According to HSE06, a Sr-on-La substitution neighboring a Sr-on-La substitution (Sr_La–Sr_La) in rhombohedral lanthanum aluminate (remark: the host may rearrange around Sr_La–Sr_La(+2)) has a binding energy of the complex (> 0 is attractive) for Sr_La⁺¹ + Sr_La⁺¹ → (Sr_La–Sr_La)⁺² of 0.20 eV.
According to HSE06, N on O's site next to Sr on Zr's site in monoclinic ZrO2 (space group P21/c) (remark: N_O–Sr_Zr(0) is lower with its parts further apart) has a binding energy of the complex (> 0 is attractive) for N_O⁺² + Sr_Zr⁻² → (N_O–Sr_Zr)⁰ of 1.33 eV.
According to HSE06, an oxygen divacancy (V_O–V_O) in theta-alumina (remark: v_O–v_O(+4) is lower with its parts further apart; v_O–v_O(+4) may not be converged) has a binding energy of the complex (> 0 is attractive) for V_O⁺² + V_O⁺² → (V_O–V_O)⁺⁴ of -1.34 eV.
At the r2SCAN level, a F-on-O substitution neighboring a N-on-O substitution (F_O–N_O) in α-quartz silica (space group P3₂21) shows a binding energy of the complex (> 0 is attractive) for F_O⁺¹ + N_O⁺¹ → (F_O–N_O)⁺² of -0.69 eV.
According to PBE0, Y on Ge's site next to Y on Ge's site in α-quartz GeO2 (space group P3121) (remark: Y_Ge can rearrange into a lower defect) has a binding energy of the complex (> 0 is attractive) for Y_Ge⁰ + Y_Ge⁰ → (Y_Ge–Y_Ge)⁰ of 2.70 eV.